Relaxed structures from a DFT study of these cases:
- tricarbonyl(cycloheptatriene)molybdenum adsorbed on a full inhibitor layer of bis(dimethylamino)dimethylsilane (bound by SiMe2(NMe2)2 → SiC4H12N* + C2H6N*; 1.1 per nm²) on bare TiN(100)
- the reaction [C2H6N]* + Mo(cht)(CO)3 → [C2H6N]Mo(cht)(CO)2* + CO (Mo(cht)(CO)3 = tricarbonyl(cycloheptatriene)molybdenum) at a full inhibitor layer of bis(dimethylamino)dimethylsilane (bound by SiMe2(NMe2)2 → SiC4H12N* + C2H6N*; 1.1 per nm²) on bare TiN(100)
- the reaction Mo(cht)(CO)3 → Mo(cht)(CO)2* + CO* (Mo(cht)(CO)3 = tricarbonyl(cycloheptatriene)molybdenum) at a full inhibitor layer of bis(dimethylamino)dimethylsilane (bound by SiMe2(NMe2)2 → SiC4H12N* + C2H6N*; 1.1 per nm²) on bare TiN(100)
- the reaction Mo(cht)(CO)3 → C10H7MoO3* + H* (by C-H scission, on the surface's metal atoms; Mo(cht)(CO)3 = tricarbonyl(cycloheptatriene)molybdenum) at a full inhibitor layer of bis(dimethylamino)dimethylsilane (bound by SiMe2(NMe2)2 → SiC4H12N* + C2H6N*; 1.1 per nm²) on bare TiN(100)
- tricarbonyl(cycloheptatriene)molybdenum adsorbed on a full inhibitor layer of bis(dimethylamino)dimethylsilane (bound by SiMe2(NMe2)2 → SiC4H12N* + C2H6N*; 1.1 per nm²), less one molecule per cell, on bare TiN(100)
- the reaction Mo(cht)(CO)3 → Mo(cht)(CO)2* + CO* (and then CO leaves to the gas; Mo(cht)(CO)3 = tricarbonyl(cycloheptatriene)molybdenum) at a full inhibitor layer of bis(dimethylamino)dimethylsilane (bound by SiMe2(NMe2)2 → SiC4H12N* + C2H6N*; 1.1 per nm²), less one molecule per cell, on bare TiN(100)
- the reaction Mo(cht)(CO)3 → C10H7MoO3* + H* (by C-H scission, on the surface's metal atoms; Mo(cht)(CO)3 = tricarbonyl(cycloheptatriene)molybdenum) at a full inhibitor layer of bis(dimethylamino)dimethylsilane (bound by SiMe2(NMe2)2 → SiC4H12N* + C2H6N*; 1.1 per nm²), less one molecule per cell, on bare TiN(100)
- the reaction [C2H6N]* + Mo(cht)(CO)3 → [C2H6N]Mo(cht)(CO)2* + CO (Mo(cht)(CO)3 = tricarbonyl(cycloheptatriene)molybdenum) at a full inhibitor layer of bis(dimethylamino)dimethylsilane (bound by SiMe2(NMe2)2 → SiC4H12N* + C2H6N*; 1.1 per nm²), less one molecule per cell, on bare TiN(100)

They can include metastable forms and reference structures, such as a clean host or a free molecule. Learned potentials proposed many of the starting structures, and made any amorphous part.

A slab (C22H44MoN84O3Si2Ti80), relaxed in r2SCAN+rVV10 with the first 80 atoms held:
236
Lattice="13.3585 0 0 0 13.3585 0 0 0 30" pbc="T T F"
N 0 0 6
N 6.679 0 6
Ti 4.676 0.668 6
Ti 11.355 0.668 6
N 2.672 1.336 6
N 9.351 1.336 6
Ti 0.668 2.004 6
Ti 7.347 2.004 6
N 5.343 2.672 6
N 12.023 2.672 6
Ti 3.34 3.34 6
Ti 10.019 3.34 6
N 1.336 4.008 6
N 8.015 4.008 6
Ti 6.011 4.676 6
Ti 12.691 4.676 6
N 4.008 5.343 6
N 10.687 5.343 6
Ti 2.004 6.011 6
Ti 8.683 6.011 6
N 0 6.679 6
N 6.679 6.679 6
Ti 4.676 7.347 6
Ti 11.355 7.347 6
N 2.672 8.015 6
N 9.351 8.015 6
Ti 0.668 8.683 6
Ti 7.347 8.683 6
N 5.343 9.351 6
N 12.023 9.351 6
Ti 3.34 10.019 6
Ti 10.019 10.019 6
N 1.336 10.687 6
N 8.015 10.687 6
Ti 6.011 11.355 6
Ti 12.691 11.355 6
N 4.008 12.023 6
N 10.687 12.023 6
Ti 2.004 12.691 6
Ti 8.683 12.691 6
Ti 0 0 8.112
Ti 6.679 0 8.112
N 4.676 0.668 8.112
N 11.355 0.668 8.112
Ti 2.672 1.336 8.112
Ti 9.351 1.336 8.112
N 0.668 2.004 8.112
N 7.347 2.004 8.112
Ti 5.343 2.672 8.112
Ti 12.023 2.672 8.112
N 3.34 3.34 8.112
N 10.019 3.34 8.112
Ti 1.336 4.008 8.112
Ti 8.015 4.008 8.112
N 6.011 4.676 8.112
N 12.691 4.676 8.112
Ti 4.008 5.343 8.112
Ti 10.687 5.343 8.112
N 2.004 6.011 8.112
N 8.683 6.011 8.112
Ti 0 6.679 8.112
Ti 6.679 6.679 8.112
N 4.676 7.347 8.112
N 11.355 7.347 8.112
Ti 2.672 8.015 8.112
Ti 9.351 8.015 8.112
N 0.668 8.683 8.112
N 7.347 8.683 8.112
Ti 5.343 9.351 8.112
Ti 12.023 9.351 8.112
N 3.34 10.019 8.112
N 10.019 10.019 8.112
Ti 1.336 10.687 8.112
Ti 8.015 10.687 8.112
N 6.011 11.355 8.112
N 12.691 11.355 8.112
Ti 4.008 12.023 8.112
Ti 10.687 12.023 8.112
N 2.004 12.691 8.112
N 8.683 12.691 8.112
Ti 4.7 0.684 10.242
Ti 11.394 0.655 10.201
N 2.677 1.33 10.247
N 9.357 1.338 10.24
Ti 0.659 1.981 10.22
Ti 7.311 1.999 10.231
N 5.334 2.659 10.239
N 12.023 2.672 10.233
Ti 3.353 3.323 10.238
Ti 10.024 3.357 10.225
N 1.331 4 10.245
N 8.012 4.009 10.24
Ti 5.994 4.64 10.241
Ti 12.676 4.689 10.24
N 10.689 5.345 10.239
Ti 1.999 6.009 10.217
Ti 8.712 6.018 10.22
N 0.001 6.678 10.231
N 6.679 6.681 10.222
Ti 11.354 7.334 10.222
Ti 4.664 7.377 10.206
N 2.67 8.014 10.239
N 9.344 8.023 10.226
Ti 0.676 8.671 10.225
Ti 7.315 8.711 10.206
N 12.03 9.356 10.236
Ti 3.381 10.006 10.249
Ti 10.027 10.014 10.215
N 1.348 10.68 10.238
N 8.016 10.695 10.231
Ti 5.995 11.354 10.24
Ti 12.702 11.383 10.212
N 4.005 12.031 10.239
N 10.683 12.027 10.235
Ti 1.989 12.695 10.219
Ti 8.661 12.702 10.226
N 0.005 -0.001 10.25
N 4.006 5.345 10.25
N 5.343 9.357 10.261
N 6.676 13.356 10.253
Ti 2.583 1.372 12.23
Ti 9.374 1.364 12.22
Ti 12.044 2.656 12.223
Ti 8.021 4.011 12.228
Ti 0.089 6.657 12.23
Ti 6.675 6.675 12.195
Ti 9.287 8.064 12.204
Ti 12.041 9.433 12.214
Ti 1.323 10.678 12.217
Ti 8.019 10.695 12.217
Ti 10.67 12.033 12.222
Ti 6.806 0 12.331
N 11.351 0.67 12.342
N 7.384 1.992 12.336
N 3.288 3.333 12.316
Ti 1.323 4.005 12.293
N 6.046 4.773 12.304
Ti 10.631 5.238 12.317
Ti 3.971 5.341 12.253
N 1.998 6.003 12.322
N 4.682 7.33 12.301
Ti 2.689 8.041 12.306
N 7.36 8.695 12.34
N 6.013 11.36 12.344
Ti 3.988 11.916 12.252
N 2.01 12.677 12.32
N 0.659 1.995 12.353
Ti 5.384 2.832 12.43
N 10.019 3.321 12.403
N 12.679 4.681 12.369
N 8.68 6.035 12.356
N 0.654 8.688 12.366
N 3.346 10.005 12.407
N 10.022 10.026 12.38
N 12.686 11.344 12.366
N 8.708 12.698 12.396
Ti -0.001 13.326 12.543
Ti 5.392 9.31 12.603
N 4.647 0.701 12.701
N 11.351 7.377 12.688
C 5.46 3.722 14.236
H 3.69 11.337 14.329
Si 4.814 0.37 14.399
Si 11.352 7.101 14.399
O 2.679 7.684 14.467
H 7.431 8.13 14.529
N 13.355 13.317 14.523
O 1.41 4.004 14.553
N 5.563 9.09 14.586
N 6.558 13.353 14.645
N 10.626 5.483 14.664
H 0.427 6.378 14.705
H 12.948 1.995 14.752
H 6.326 11.244 14.812
H 0.646 11.338 14.806
H 7.148 2.015 14.886
H 12.453 4.433 14.884
H 8.638 6.2 14.852
C 3.733 12.28 14.882
H 2.713 12.673 14.936
H 9.382 8.602 14.977
H 8.436 0.811 15.123
H 8.829 4.46 15.077
C 3.122 6.775 15.098
C 13.065 7.077 15.144
H 0.161 8.069 15.113
H 7.966 11.861 15.099
H 10.986 3.476 15.156
C 2.318 4.473 15.167
O 5.428 4.466 15.182
C 6.635 8.364 15.232
H 3.656 9.729 15.238
C 7.375 1.031 15.295
C 12.794 1.048 15.279
H 3.421 2.214 15.331
C 11.454 4.455 15.311
C 9.289 5.438 15.271
C 10.389 8.396 15.347
H 10.932 9.346 15.309
C 0.066 12.118 15.314
C 6.898 12.058 15.257
H 11.708 0.927 15.459
H 12.427 11.684 15.523
C 4.607 9.385 15.628
C 4.224 1.569 15.697
H 6.27 7.419 15.672
H 4.038 11.986 15.888
H 4.993 2.218 16.106
H 7.08 8.944 16.063
Mo 3.617 5.363 16.234
H 12.977 6.776 16.194
H 4.398 8.486 16.219
H 13.276 1.152 16.265
H 5.001 10.136 16.335
H 6.723 12.077 16.342
H 0.547 12.299 16.289
H 7.208 1.04 16.381
H 11.529 4.624 16.394
H 9.346 5.569 16.36
H 10.296 8.103 16.398
H 3.81 0.972 16.515
H 0.957 5.418 17.503
H 2.14 7.497 17.692
C 1.998 5.348 17.801
C 2.678 6.58 17.91
H 5.762 3.726 18.003
H 3.779 2.507 18.209
C 4.856 4.299 18.184
C 5.05 5.718 18.178
H 6.08 6.055 18.162
C 4.072 6.727 18.153
H 4.449 7.743 18.154
C 3.698 3.581 18.306
H 1.6 3.358 18.449
C 2.345 4.133 18.641
H 2.277 4.375 19.711

A slab (C22H44MoN84O3Si2Ti80), relaxed in r2SCAN+rVV10 with the first 80 atoms held:
236
Lattice="13.3585 0 0 0 13.3585 0 0 0 30" pbc="T T F"
N 0 0 6
N 6.679 0 6
Ti 4.676 0.668 6
Ti 11.355 0.668 6
N 2.672 1.336 6
N 9.351 1.336 6
Ti 0.668 2.004 6
Ti 7.347 2.004 6
N 5.343 2.672 6
N 12.023 2.672 6
Ti 3.34 3.34 6
Ti 10.019 3.34 6
N 1.336 4.008 6
N 8.015 4.008 6
Ti 6.011 4.676 6
Ti 12.691 4.676 6
N 4.008 5.343 6
N 10.687 5.343 6
Ti 2.004 6.011 6
Ti 8.683 6.011 6
N 0 6.679 6
N 6.679 6.679 6
Ti 4.676 7.347 6
Ti 11.355 7.347 6
N 2.672 8.015 6
N 9.351 8.015 6
Ti 0.668 8.683 6
Ti 7.347 8.683 6
N 5.343 9.351 6
N 12.023 9.351 6
Ti 3.34 10.019 6
Ti 10.019 10.019 6
N 1.336 10.687 6
N 8.015 10.687 6
Ti 6.011 11.355 6
Ti 12.691 11.355 6
N 4.008 12.023 6
N 10.687 12.023 6
Ti 2.004 12.691 6
Ti 8.683 12.691 6
Ti 0 0 8.112
Ti 6.679 0 8.112
N 4.676 0.668 8.112
N 11.355 0.668 8.112
Ti 2.672 1.336 8.112
Ti 9.351 1.336 8.112
N 0.668 2.004 8.112
N 7.347 2.004 8.112
Ti 5.343 2.672 8.112
Ti 12.023 2.672 8.112
N 3.34 3.34 8.112
N 10.019 3.34 8.112
Ti 1.336 4.008 8.112
Ti 8.015 4.008 8.112
N 6.011 4.676 8.112
N 12.691 4.676 8.112
Ti 4.008 5.343 8.112
Ti 10.687 5.343 8.112
N 2.004 6.011 8.112
N 8.683 6.011 8.112
Ti 0 6.679 8.112
Ti 6.679 6.679 8.112
N 4.676 7.347 8.112
N 11.355 7.347 8.112
Ti 2.672 8.015 8.112
Ti 9.351 8.015 8.112
N 0.668 8.683 8.112
N 7.347 8.683 8.112
Ti 5.343 9.351 8.112
Ti 12.023 9.351 8.112
N 3.34 10.019 8.112
N 10.019 10.019 8.112
Ti 1.336 10.687 8.112
Ti 8.015 10.687 8.112
N 6.011 11.355 8.112
N 12.691 11.355 8.112
Ti 4.008 12.023 8.112
Ti 10.687 12.023 8.112
N 2.004 12.691 8.112
N 8.683 12.691 8.112
Ti 4.7 0.684 10.239
Ti 11.394 0.655 10.2
N 2.677 1.331 10.247
N 9.357 1.339 10.24
Ti 0.659 1.981 10.22
Ti 7.311 2 10.231
N 5.334 2.659 10.239
N 12.023 2.672 10.233
Ti 3.353 3.322 10.237
Ti 10.024 3.357 10.226
N 1.331 4 10.246
N 8.012 4.009 10.24
Ti 5.994 4.639 10.242
Ti 12.676 4.689 10.241
N 10.689 5.345 10.239
Ti 1.999 6.009 10.218
Ti 8.713 6.018 10.22
N 0.001 6.678 10.231
N 6.679 6.68 10.221
Ti 11.355 7.334 10.221
Ti 4.665 7.377 10.206
N 2.67 8.014 10.239
N 9.344 8.023 10.226
Ti 0.676 8.672 10.226
Ti 7.316 8.711 10.206
N 12.03 9.356 10.236
Ti 3.381 10.006 10.249
Ti 10.028 10.015 10.215
N 1.349 10.681 10.238
N 8.016 10.696 10.231
Ti 5.995 11.354 10.239
Ti 12.702 11.383 10.212
N 4.005 12.031 10.239
N 10.683 12.027 10.235
Ti 1.988 12.696 10.218
Ti 8.661 12.702 10.226
N 0.005 -0.001 10.25
N 4.006 5.345 10.25
N 5.343 9.357 10.262
N 6.676 13.356 10.253
Ti 2.583 1.371 12.23
Ti 9.374 1.364 12.219
Ti 12.044 2.656 12.223
Ti 8.021 4.011 12.228
Ti 0.089 6.657 12.231
Ti 6.676 6.676 12.194
Ti 9.287 8.064 12.204
Ti 12.042 9.433 12.214
Ti 1.324 10.678 12.216
Ti 8.019 10.695 12.217
Ti 10.669 12.033 12.221
Ti 6.806 0.001 12.331
N 11.35 0.669 12.341
N 7.384 1.992 12.335
N 3.287 3.332 12.314
Ti 1.324 4.005 12.294
N 6.047 4.774 12.304
Ti 10.631 5.238 12.317
Ti 3.972 5.342 12.252
N 1.998 6.004 12.324
N 4.683 7.33 12.301
Ti 2.689 8.041 12.305
N 7.361 8.695 12.338
N 6.013 11.361 12.343
Ti 3.988 11.917 12.252
N 2.01 12.678 12.321
N 0.659 1.995 12.353
Ti 5.382 2.834 12.432
N 10.02 3.321 12.404
N 12.679 4.682 12.369
N 8.68 6.036 12.355
N 0.654 8.688 12.366
N 3.346 10.007 12.408
N 10.022 10.026 12.38
N 12.686 11.344 12.366
N 8.708 12.698 12.396
Ti 13.357 13.326 12.541
Ti 5.393 9.311 12.597
N 4.647 0.701 12.706
N 11.351 7.377 12.69
C 5.458 3.733 14.231
H 3.676 11.345 14.333
Si 4.816 0.37 14.403
Si 11.354 7.1 14.4
O 2.683 7.683 14.469
H 7.434 8.127 14.524
N 13.344 13.317 14.522
O 1.422 4.001 14.559
N 5.569 9.09 14.581
N 6.562 13.353 14.645
H 12.94 1.996 14.746
N 10.627 5.481 14.665
H 0.43 6.379 14.696
H 6.339 11.243 14.809
H 0.626 11.337 14.817
H 7.145 2.016 14.886
H 12.454 4.433 14.885
H 8.638 6.197 14.852
C 3.728 12.286 14.888
H 2.712 12.687 14.945
H 9.383 8.597 14.982
H 8.439 0.818 15.114
H 8.83 4.457 15.075
C 3.126 6.776 15.101
C 13.067 7.072 15.144
H 0.161 8.065 15.12
H 7.977 11.867 15.096
H 10.988 3.474 15.153
C 2.326 4.473 15.177
O 5.431 4.479 15.178
C 6.631 8.349 15.224
H 3.664 9.736 15.229
C 7.378 1.033 15.293
C 12.774 1.049 15.268
C 11.454 4.452 15.31
C 9.29 5.435 15.271
H 10.932 9.344 15.312
C 0.038 12.118 15.314
C 6.907 12.059 15.255
H 11.684 0.931 15.429
H 3.413 2.196 15.35
C 10.391 8.393 15.351
H 12.394 11.685 15.503
H 6.259 7.396 15.642
C 4.612 9.389 15.622
C 4.235 1.57 15.705
H 4.033 11.987 15.893
H 5 2.234 16.094
H 7.07 8.911 16.071
Mo 3.629 5.367 16.238
H 12.984 6.76 16.191
H 4.4 8.492 16.213
H 13.237 1.15 16.263
H 5.008 10.14 16.329
H 6.733 12.076 16.34
H 0.5 12.299 16.298
H 7.217 1.039 16.38
H 11.528 4.619 16.394
H 9.345 5.566 16.36
H 10.3 8.1 16.402
H 3.848 0.97 16.535
H 0.983 5.388 17.54
H 2.135 7.493 17.689
C 2.028 5.342 17.827
C 2.689 6.586 17.911
H 5.819 3.784 17.974
H 6.101 6.121 18.141
C 4.083 6.756 18.144
H 4.443 7.778 18.136
H 3.857 2.534 18.217
C 4.908 4.342 18.174
C 5.077 5.765 18.165
C 3.764 3.607 18.317
H 1.673 3.36 18.532
C 2.413 4.148 18.682
H 2.377 4.416 19.747

A slab (C22H44MoN84O3Si2Ti80), relaxed in r2SCAN+rVV10 with the first 80 atoms held:
236
Lattice="13.3585 0 0 0 13.3585 0 0 0 30" pbc="T T F"
N 0 0 6
N 6.679 0 6
Ti 4.676 0.668 6
Ti 11.355 0.668 6
N 2.672 1.336 6
N 9.351 1.336 6
Ti 0.668 2.004 6
Ti 7.347 2.004 6
N 5.343 2.672 6
N 12.023 2.672 6
Ti 3.34 3.34 6
Ti 10.019 3.34 6
N 1.336 4.008 6
N 8.015 4.008 6
Ti 6.011 4.676 6
Ti 12.691 4.676 6
N 4.008 5.343 6
N 10.687 5.343 6
Ti 2.004 6.011 6
Ti 8.683 6.011 6
N 0 6.679 6
N 6.679 6.679 6
Ti 4.676 7.347 6
Ti 11.355 7.347 6
N 2.672 8.015 6
N 9.351 8.015 6
Ti 0.668 8.683 6
Ti 7.347 8.683 6
N 5.343 9.351 6
N 12.023 9.351 6
Ti 3.34 10.019 6
Ti 10.019 10.019 6
N 1.336 10.687 6
N 8.015 10.687 6
Ti 6.011 11.355 6
Ti 12.691 11.355 6
N 4.008 12.023 6
N 10.687 12.023 6
Ti 2.004 12.691 6
Ti 8.683 12.691 6
Ti 0 0 8.112
Ti 6.679 0 8.112
N 4.676 0.668 8.112
N 11.355 0.668 8.112
Ti 2.672 1.336 8.112
Ti 9.351 1.336 8.112
N 0.668 2.004 8.112
N 7.347 2.004 8.112
Ti 5.343 2.672 8.112
Ti 12.023 2.672 8.112
N 3.34 3.34 8.112
N 10.019 3.34 8.112
Ti 1.336 4.008 8.112
Ti 8.015 4.008 8.112
N 6.011 4.676 8.112
N 12.691 4.676 8.112
Ti 4.008 5.343 8.112
Ti 10.687 5.343 8.112
N 2.004 6.011 8.112
N 8.683 6.011 8.112
Ti 0 6.679 8.112
Ti 6.679 6.679 8.112
N 4.676 7.347 8.112
N 11.355 7.347 8.112
Ti 2.672 8.015 8.112
Ti 9.351 8.015 8.112
N 0.668 8.683 8.112
N 7.347 8.683 8.112
Ti 5.343 9.351 8.112
Ti 12.023 9.351 8.112
N 3.34 10.019 8.112
N 10.019 10.019 8.112
Ti 1.336 10.687 8.112
Ti 8.015 10.687 8.112
N 6.011 11.355 8.112
N 12.691 11.355 8.112
Ti 4.008 12.023 8.112
Ti 10.687 12.023 8.112
N 2.004 12.691 8.112
N 8.683 12.691 8.112
Ti 4.69 0.659 10.247
Ti 11.388 0.658 10.207
N 2.678 1.338 10.24
N 9.361 1.338 10.236
Ti 0.661 1.972 10.217
Ti 7.33 1.993 10.227
N 5.341 2.67 10.237
N 12.027 2.673 10.236
Ti 3.355 3.356 10.22
Ti 10.029 3.354 10.226
N 1.331 4.003 10.243
N 8.007 4.009 10.232
Ti 5.973 4.682 10.222
Ti 12.672 4.699 10.239
N 4.006 5.348 10.226
N 10.687 5.344 10.237
Ti 2.03 6.007 10.225
Ti 8.711 6.014 10.228
N 0.009 6.677 10.233
N 6.68 6.679 10.238
Ti 4.667 7.343 10.21
Ti 11.353 7.332 10.228
N 2.67 8.02 10.237
N 9.339 8.019 10.238
Ti 0.654 8.672 10.224
Ti 7.307 8.699 10.221
N 12.025 9.357 10.237
Ti 3.387 10.012 10.224
Ti 10.027 10.008 10.22
N 1.345 10.679 10.236
N 8.017 10.687 10.235
Ti 6.008 11.357 10.23
Ti 12.701 11.387 10.208
N 4.003 12.024 10.239
N 10.681 12.026 10.237
Ti 1.979 12.697 10.212
Ti 8.66 12.7 10.226
N 6.678 13.356 10.24
N 0.002 0 10.252
N 5.343 9.35 10.253
Ti 2.581 1.358 12.22
Ti 9.364 1.366 12.22
Ti 12.049 2.655 12.226
Ti 5.357 2.769 12.236
Ti 1.345 4.011 12.223
Ti 8.012 4.006 12.211
Ti 0.093 6.658 12.239
Ti 6.664 6.654 12.223
Ti 2.683 8.037 12.232
Ti 9.271 8.056 12.221
Ti 12.043 9.434 12.217
Ti 1.325 10.684 12.214
Ti 8.016 10.687 12.222
Ti 3.983 11.931 12.232
Ti 10.666 12.035 12.223
N 11.348 0.671 12.345
Ti 10.636 5.233 12.316
N 4.671 7.337 12.298
N 6.013 11.363 12.339
N 2.015 12.68 12.331
Ti 6.803 13.347 12.313
N 0.669 2.01 12.372
N 7.346 2.015 12.365
N 3.331 3.33 12.354
N 10.018 3.32 12.4
N 6.023 4.68 12.368
N 12.698 4.677 12.377
Ti 3.978 5.362 12.429
N 2.001 6.02 12.382
N 8.673 6.02 12.361
N 0.665 8.692 12.375
N 7.349 8.681 12.384
N 3.335 10.018 12.359
N 10.02 10.021 12.381
N 12.683 11.344 12.359
N 8.708 12.693 12.392
Ti 13.357 13.327 12.547
N 4.657 0.672 12.643
Ti 5.364 9.328 12.557
N 11.352 7.371 12.675
H 4.044 5.372 14.194
Si 4.887 0.549 14.368
Si 11.386 7.092 14.386
N 5.247 9.162 14.518
N 0.002 13.284 14.518
N 6.595 0.065 14.633
H 0.512 6.435 14.613
N 10.673 5.466 14.657
H 3.142 9.17 14.666
H 3.875 11.588 14.704
H 12.892 1.942 14.784
H 5.086 3.061 14.808
H 0.803 11.355 14.786
H 6.172 11.352 14.847
H 7.324 2.041 14.864
H 12.51 4.441 14.876
H 8.678 6.161 14.851
H 7.306 9.157 14.923
H 9.355 8.456 15.006
H 8.53 0.761 15.078
H 11.058 3.461 15.142
H 8.896 4.424 15.094
C 13.122 7.085 15.089
H 0.176 8.095 15.101
H 7.876 11.811 15.059
C 3.783 12.601 15.124
H 2.735 12.905 15.05
C 4.585 2.178 15.227
H 3.519 2.425 15.213
C 4.021 8.778 15.19
C 7.487 1.045 15.268
C 12.768 0.982 15.296
C 11.509 4.446 15.303
C 9.34 5.412 15.276
H 3.923 7.681 15.265
C 10.392 8.351 15.343
H 10.852 9.34 15.259
C 0.141 12.073 15.286
C 6.838 12.11 15.254
C 6.37 8.8 15.354
H 12.535 11.555 15.447
H 11.684 0.831 15.468
H 6.452 7.702 15.478
H 2.4 5.297 15.71
H 13.074 6.752 16.131
H 4.617 5.249 16.221
H 3.983 9.178 16.213
H 4.034 12.488 16.184
H 13.243 1.078 16.284
H 4.893 2.117 16.277
H 6.706 12.158 16.342
H 0.573 12.264 16.279
H 7.339 1.065 16.356
H 11.576 4.61 16.387
H 9.402 5.556 16.363
H 10.36 8.085 16.404
H 6.272 9.218 16.367
C 2.622 4.972 16.723
C 3.971 4.952 17.044
H 0.516 4.86 17.142
O 1.383 8.827 17.296
C 1.491 4.725 17.594
C 1.91 7.894 17.75
C 4.616 4.6 18.267
H 5.691 4.728 18.289
Mo 2.782 6.402 18.635
C 4.319 7.65 18.788
O 5.197 8.396 18.841
C 1.504 4.424 18.948
H 0.535 4.359 19.429
C 3.993 4.365 19.509
C 2.634 4.242 19.822
C 1.992 7.27 20.215
H 4.665 4.275 20.356
H 2.394 4.12 20.869
O 1.475 7.811 21.095
